rutile-type ZrO2, -2.25% (001) biaxial strain, out-of-plane dimension fixed | PBE | energy relative to the unstrained cell: 17.99 meV/atom | mean in-plane stress, positive in tension: -10.32 GPa